Calculations on BeCd5Te6 (P3m1, trigonal) with LAK (remark: doubtful: it includes the strain energy of another functional's geometry) yield an E_f of -0.50 eV per atom.
With DFT (r2SCAN), we obtain for Ba2PdO2F2 (I4/mmm, tetragonal) an E_f of -2.81 eV per atom.
Calculations on La3Mg4Sc (P4/mmm, tetragonal) with DFT (PBEsol) yield an E_f of -0.06 eV per atom.
Calculations on Pb6CdS7 (I4/mmm) with SOGGA (remark: doubtful: it includes the strain energy of another functional's geometry) yield an E_f of -0.50 eV per atom.
Calculations on K4F3Br (Pmmm, orthorhombic) with SevenNet-l3i5 (machine-learned potential) yield an E_f of -2.46 eV per atom.
With optB86b-vdW, we obtain for V2ZrTaW4Si4 (Amm2, orthorhombic) (remark: doubtful: it includes the strain energy of another functional's geometry) an E_f of -0.32 eV per atom.
With MS-B86bl, we obtain for Ba3TaTi2O9 (P-3m1, trigonal) (remark: doubtful: it includes the strain energy of another functional's geometry) an E_f of -2.98 eV per atom.
With MACE-MPA-0 (machine-learned potential), we obtain for HfZr2NiSi4 (Pm) an E_f of -0.64 eV per atom.